Computed values

compound & space group & case & theory & remark & result \\
\hline
aqueous [WO$_{2}$F$_{3}$(H$_{2}$O)]⁻/[WOF$_{3}$(OH)$_{2}$]²⁻ couple & - & - & PBE0-D3(BJ)/SMD//B3LYP-D4 with no outer waters and a literature proton hydration energy & the same calculation in ωB97M-V/SMD missed its lab check; the method's mean absolute error on like measurements is 0.38 V & standard reduction potential vs SHE -1.11 V \\
diffusion of Sb along the Ru(0001)–TiN(111) coincidence boundary, TiN being Ti-terminated & - & domain-matched at 16:13 surface unit cells, 13.9° twist, TiN carrying strains of 0.3% and 0.3% & RPBE & the same calculation in r2SCAN missed its lab check; an idealized interface & activation energy including any defect formation (along [2-1-10]) 3.48 eV; activation energy including any defect formation (along [01-10]) 3.48 eV; activation energy in the easiest direction minus the bulk's -0.92 eV; activation energy in the easiest direction minus the bulk's, plus the segregation energy -1.75 eV \\
C interstitial near the polar-face interfaces of SiO$_{2}$ on 4H-SiC, model 3 & - & 4.9 Å into the amorphous SiO2 from interface 1, the Si face, (0001), of 4H-SiC against SiO2, bonded to 1 O + 1 Si at charge +2, bonded to 1 O + 2 Si at charge -1, Fermi level at the VBM of 4H-SiC, against graphite & HSE06 hybrid DFT & one site in one model; not checked against measurements & formation energy (charge +1) 4.71 eV \\
amorphous In-Ga-Zn oxide (In:Ga:Zn = 2:3:1) & - & O atom (neighbours Ga at 1.84 Å (which has 4 O), In at 2.06 Å (6 O), Zn at 2.07 Å (5 O)), defect-free, quenched sample 5, rearranged to a lower form, 1 eV broadening, energy scale calibrated to ZnO's measured peak & r2SCAN with a full core hole & not checked against measurements; a learned potential made the glass & peak cross-section of the O K-edge absorption (1st of 4 peaks) 1.00 Mb; peak cross-section of the O K-edge absorption (2nd of 4 peaks) 0.88 Mb; peak cross-section of the O K-edge absorption (3rd of 4 peaks) 0.46 Mb; peak cross-section of the O K-edge absorption (4th of 4 peaks) 0.50 Mb \\
amorphous GaZnO_x (Ga/Zn = 2/1) & - & O atom (bonded to 3 Ga; 3.40 Å from the defect) at an O vacancy holding two H (charge 0; as two H on metals; the missing O was bonded to 2 Ga and 2 Zn; nearest metals Zn at 1.7 Å, Ga at 2.0 Å, Ga at 2.2 Å, Zn at 2.4 Å and Zn at 3.5 Å) & r2SCAN meta-GGA & not checked against measurements; a learned potential made the glass; with the core hole its sign may differ & initial-state O 1s binding-energy shift (relative to its element's mean in the defect-free film) 0.75 eV; initial-state O 1s binding-energy shift (relative to the same atom without the defect) -0.10 eV \\
HCO adsorbed on Mo(321) precovered with 9.0 CO per nm² & - & 1.11 nm² cell & rev-vdW-DF2 & this method missed its lab check on clean surfaces; the layer rearranges into a higher form than its reference, and a lower one may exist; the layer has a lower arrangement that the search missed; the search may have missed a lower arrangement of the layer & formation energy (against CH4(g), H2O(g) and H2(g)) 0.72 eV; change in adsorption energy from the clean surface (positive if weaker) 0.54 eV \\
ordered In$_{0.25}$Al$_{0.75}$P & P$\bar{4}$3m & Li on the Al site (LiAl), atomically ordered alloy & HSE06 hybrid DFT & a charge may not be stable; the host's gap may be too narrow & transition level above valence band (+4/+2) 0.19 eV; transition level below conduction band (+4/+2) 2.22 eV \\
gallium(III) nitride (GaN) & - & O on the N site next to Li on the Ga site (ON–LiGa), charge +1, spin 1, about C1 symmetry, nucleus: Ga with 4 N at 1.93 to 1.95 Å, 1.95 Å from the atom with the most spin, the highest in isotropic coupling's size of 3 such & HSE06 hybrid DFT & the isotropic part lacks core polarization & principal ⁶⁹Ga hyperfine value (smallest in size) -52.9 MHz; principal ⁶⁹Ga hyperfine value (middle in size) -56.8 MHz; principal ⁶⁹Ga hyperfine value (largest in size) -57.8 MHz \\
TiB2 & P6/mmm & Mg migration by the vacancy mechanism, on Ti's site, paired with a vacancy of Ti & PBEsol on r2SCAN geometries & not checked against measurements; may not be converged with the cell's size & solute-vacancy binding energy (positive if they attract) -0.22 eV \\
O vacancy near the interface of HfO$_{2}$/SiO$_{2}$ on Si(001) & - & d = 1.8 Å on the amorphous HfO$_{2}$ side of interface 3 (second SiO$_{2}$/HfO$_{2}$ interface), coordinated by 3 Hf & HSE06 hybrid DFT & one site in one model & net spin moment (charge state +2) 0.00 μB; shortest distance across the vacancy, Hf-Hf (charge state +2) 3.49 Å \\
AlN(10-10), with one NH2 on each top Al and one H on each top N & - & Cl atom (bonded to Mo; Cl-Mo 2.31 Å) of intact adsorbed MoO2Cl2, coverage 1.08 per nm² & HSE06 ΔSCF on r2SCAN+rVV10 geometries & not checked against measurements & core-level Cl 2p3/2 binding-energy shift (relative to Cl bonded to Mo in gaseous MoO2Cl2) -3.91 eV \\
SiO$_{2}$(101) (α-cristobalite, 4.9 single silanols/nm²) & - & reaction O-SiH2I* + N2O → O-SiHI(OH)* + N2 (oxidant's insertion; following O-H* + SiH2I2 → O-SiH2I* + HI; the grafted Si is bonded to one O of the surface), simulation box cross-sectional area: 1.63 nm2 & r2SCAN+rVV10 & not checked against measurements & activation barrier (from the adsorbed state) 1.87 eV; transition-state energy (relative to the separated reactants) 1.55 eV; reverse barrier (from the adsorbed products) 5.82 eV; overall barrier (largest rise from any state to a later one, desorption included) 1.87 eV \\
Cl-loss step SiClI$_{2}$* → SiI$_{2}$* + Cl* on the ScSi(010) slab (Sc/Si-terminated, bulk cell edges c < a < b) & - & - & rev-vdW-DF2 & a reactant or product has no intact minimum; further bonds break past the saddle & Cl-Si distance in the transition state (breaking bond) 2.92 Å; magnitude of the transition state's imaginary frequency (rigid slab) 29 cm-1; net Bader charge on the adsorbate in the transition state -1.21 e; zero-point correction to the forward barrier -0.02 eV \\
MgO & Fm-3m & vanadium (V, which isn't a vacancy) on Mg's site, in its lowest form at each charge & r2SCAN meta-GGA & the supercell may bias an open shell's anisotropy; not checked against measurements & slope of the formation energy with tensile biaxial strain in the (001) plane (charge +1, Fermi level at the valence band top) -7 meV/%; slope of the formation energy with tensile strain under uniaxial stress along [110] (charge +1, Fermi level at the valence band top) -3 meV/% \\
amorphous GaZnO_x (Ga/Zn = 1/1) & - & Ga atom (bonded to 4 O at 1.81 to 1.90 Å) (the 3rd highest in coupling of 3 such), sample 3, generated by quenching, no defect introduced & r2SCAN with semicore states & such values missed their lab check; a learned potential made the glass & quadrupole coupling C_Q of ⁷¹Ga 17.0 MHz \\
amorphous oxide with a metal composition of In:Ga:Zn = 5:1:6 & - & Zn atom (bonded to 4 O; 2.63 Å from the defect) at interstitial H (charge -1; as a hydroxyl; nearest metals Zn at 2.6 Å, In at 2.7 Å, Ga at 2.8 Å, Zn at 2.8 Å and In at 2.8 Å) & r2SCAN meta-GGA & such values missed their lab check; a learned potential made the glass; it may ionize in a larger cell; metals trap two of the electrons, and in HSE06 such forms are almost never as stable as charge +1 & quadrupole coupling C_Q of ⁶⁷Zn 16.8 MHz; field-gradient asymmetry η 0.77 \\